TiO$_{2}$:Ba,Ta (rutile, 1 Ba_Ti + 2 Ta_Ti in 16 f.u.), minimum-energy configuration among those examined, no residual stress, sp. gr. P1, rutile parent-cell axes (a ≤ b) | LDA (remark: not checked against measurements; the rutile cell is partly reconstructed; the rutile cell can't hold a distortion that may lower it; undoped rutile TiO2 comes out much too soft; includes local shifts around the defects) | mean polar displacement Δ_Ti along a: 0.079 Å | avg. Ti polar shift ∥ b: 0.054 Å | site-averaged Ti polar displacement δ$_{c}$: 0.030 Å
Ti-site co-substituted SrTiO$_{3}$ perovskite (1 Mg + 2 Nb, 8-f.u. cell), most stable configuration found, fully relaxed, P1 symmetry, pseudocubic a ≤ b ≤ c | r2SCAN+rVV10 (remark: not checked against measurements; its symmetry isn't settled; omits the quantum motion that keeps real SrTiO3 non-polar; includes local shifts around the defects) | mean polar displacement Δ_Ti along a: 0.010 Å | avg. Ti polar shift ∥ b: 0.020 Å | site-averaged Ti polar displacement δ$_{c}$: 0.051 Å
rutile cell of 8 TiO$_{2}$ formula units with substitution of 2 Y for Ti and 2 F for O, minimum-energy configuration among those examined, no residual stress, sp. gr. P1, rutile parent-cell axes (a ≤ b) | r2SCAN+rVV10 (remark: not checked against measurements; the rutile cell is partly reconstructed; undoped rutile TiO2 comes out much too soft; includes local shifts around the defects) | mean polar displacement Δ_Ti along a: 0.002 Å | avg. Ti polar shift ∥ b: 0.038 Å | site-averaged Ti polar displacement δ$_{c}$: 0.006 Å | polarization estimated from nominal ionic charges: 7.1 μC/cm²
perovskite cell of 8 SrTiO$_{3}$ units with 4 of its strontium atoms replaced by calcium, (110)-oriented film, -2% biaxial epitaxial strain, one SQS supercell, Pm symmetry, a$_{pc}$ ≤ b$_{pc}$ | GGA-PBEsol (remark: not checked against measurements; the perovskite cell's tilts and polarity may come from its cation order; for one orientation of the dopants; omits the quantum motion that keeps real SrTiO3 non-polar; includes local shifts around the defects) | mean polar displacement Δ_Ti along a: 0.028 Å | avg. Ti polar shift ∥ b: 0.141 Å | site-averaged Ti polar displacement δ$_{c}$: 0.000 Å
rutile TiO$_{2}$/ZrO$_{2}$ (001) superlattice, repeated bilayer of 3 and 3 cation planes, free of stress, Amm2, ideal rutile basis ordered so that a ≤ b | GGA-PBEsol (remark: not checked against measurements; undoped rutile TiO2 comes out much too soft) | mean polar displacement Δ_Ti along a: 0.086 Å | avg. Ti polar shift ∥ b: 0.086 Å | site-averaged Ti polar displacement δ$_{c}$: 0.000 Å
anatase-phase TiO$_{2}$/SiO$_{2}$ superlattice with (001) interfaces, 3 and 1 cation planes in turn, stress-free, space group C2, the ideal anatase cell's axes a ≤ b | LDA (remark: not checked against measurements) | mean polar displacement Δ_Ti along a: 0.014 Å | avg. Ti polar shift ∥ b: 0.014 Å | site-averaged Ti polar displacement δ$_{c}$: 0.000 Å | polarization estimated from nominal ionic charges: 1.9 μC/cm²
rutile TiO$_{2}$ supercell (8 formula units) containing 1 oxygen vacancy and 2 Al substituting for Ti, min-energy config. found, (101) film, 50% of full strain to IrO$_{2}$ lattice, SG P1, ideal rutile axes | LDA (remark: not checked against measurements; undoped rutile TiO2 comes out much too soft; includes local shifts around the defects) | mean polar displacement Δ_Ti along a: 0.033 Å | avg. Ti polar shift ∥ b: 0.032 Å | site-averaged Ti polar displacement δ$_{c}$: 0.041 Å | polarization estimated from nominal ionic charges: 11.4 μC/cm²
perovskite cell of 4 SrTiO$_{3}$ units with co-substitution of 1 Sr by Na and 1 O by F, most stable configuration found, fully relaxed, monoclinic Cm, pseudocubic a ≤ b ≤ c | GGA-PBEsol (remark: not checked against measurements; its symmetry isn't settled; omits the quantum motion that keeps real SrTiO3 non-polar; includes local shifts around the defects) | mean polar displacement Δ_Ti along a: 0.081 Å | avg. Ti polar shift ∥ b: 0.000 Å | site-averaged Ti polar displacement δ$_{c}$: 0.100 Å